Relaxed structures from a DFT study of Hf(NMe2)4 adsorbed on bare GaP(110)

They can include metastable forms and reference structures, such as a clean host or a free molecule. Learned potentials proposed many of the starting structures, and made any amorphous part.

A slab (C8Ga30H24HfN4P30), relaxed in r2SCAN+rVV10 with the first 24 atoms held:
97
Lattice="11.5331 0 0 0 10.8735 0 0 0 32" pbc="T T F"
P 1.923 1.507 5
P 5.767 1.509 5
P 9.61 1.507 5
P 1.922 6.945 5.001
P 5.767 6.945 5
P 9.611 6.945 5.001
Ga 0 0.376 5.609
Ga 3.845 0.375 5.609
Ga 7.688 0.375 5.609
Ga 0 5.812 5.609
Ga 3.845 5.813 5.609
Ga 7.689 5.813 5.609
Ga 1.923 2.694 7.054
Ga 5.767 2.695 7.055
Ga 9.611 2.694 7.054
P 0 4.058 7.123
P 3.844 4.06 7.124
P 7.689 4.06 7.124
Ga 1.922 8.131 7.055
Ga 5.767 8.131 7.055
Ga 9.611 8.131 7.055
P 0 9.496 7.125
P 3.844 9.496 7.125
P 7.689 9.496 7.125
Ga 7.705 0.015 9.039
Ga 11.528 0.007 9.046
P 1.916 1.381 9.025
P 5.777 1.376 9.045
Ga 11.527 5.43 9.049
P 1.922 6.792 9.03
P 5.764 6.798 9.013
Ga 3.841 0.018 9.058
P 9.617 1.405 9.057
Ga 3.85 5.414 9.073
Ga 7.681 5.418 9.063
P 9.604 6.804 9.051
Ga 5.728 8.192 10.904
P 7.689 9.499 10.947
Ga 1.951 2.661 11.015
P 3.867 4.009 10.974
P 7.651 4.05 11.013
P 0.026 4.064 10.983
Ga 9.616 8.149 11.01
Ga 1.955 8.152 10.957
P 0.007 9.499 10.97
P 3.825 9.537 10.97
Ga 5.74 2.595 11.089
Ga 9.607 2.725 11.055
Ga 7.664 0.352 12.497
Ga 11.514 0.406 12.469
Ga 0.009 5.812 12.505
Ga 7.725 5.835 12.498
Ga 3.89 5.512 12.732
P 5.734 6.971 12.879
Ga 3.756 10.871 12.913
P 1.915 1.498 13.023
P 2.007 6.916 12.957
P 5.707 1.369 13.115
P 9.581 1.501 13.094
P 9.638 6.978 13.11
H 1.422 9.307 14.299
N 3.966 5.203 14.722
N 3.475 9.751 14.671
H 5.281 3.53 14.814
H 1.892 4.773 14.836
H 6.616 9.075 14.802
H 6.08 5.114 14.907
H 1.712 0.026 15.045
H 2.94 3.364 14.973
C 2.033 9.854 15.02
Hf 4.008 7.507 15.113
C 2.838 4.419 15.247
C 5.196 4.549 15.207
H 7.728 7.899 15.49
H 5.247 10.581 15.528
H 3.81 0.718 15.699
H 1.125 6.672 15.674
C 6.853 8.525 15.715
C 4.175 10.556 15.708
H 1.858 9.427 16.009
N 5.727 7.716 16.151
H 2.794 4.5 16.339
H 5.185 4.493 16.301
H 7.14 9.249 16.491
C 1.41 6.954 16.688
H 3.989 10.145 16.707
N 2.8 7.383 16.752
H 0.737 7.765 17
H 6.941 6.272 17.094
C 6.096 6.938 17.319
H 1.223 6.1 17.352
H 5.264 6.323 17.664
H 6.405 7.589 18.149
C 3.086 7.869 18.089
H 4.101 8.254 18.164
H 2.397 8.683 18.359
H 2.954 7.078 18.842
